crystal, space group, system, functional, result
rhombohedral SrUO₄, -, "(112̄0) face, d_slab = 7.8 Å", HSE06, mean nearest-neighbor separation 2.103 Å; z_max − z_min of the slab's atomic positions 6.000 Å; minimum interatomic distance 1.915 Å
TiPt₂S₂Se₄, "P3̄m1, No. 164", -, r²SCAN, electronic DOS in a window of about ±0.4 eV centered on the Fermi energy 0.300 states/eV per atom
Cs₂FeNiC₆N₆, "Fm3̄m, No. 225", "neutral vacancy on the Cs sublattice, relative to the pure elements, supercell of 32 atoms", MACE-MPA-0 (machine-learned potential), formation enthalpy 3.7 eV
Zn₈S₄Se₃Te, "Pmm2, No. 25", -, r²SCAN, calculated largest energy gap near the Fermi level 1.429 eV; calculated energy separation between the highest filled and lowest empty states 1.429 eV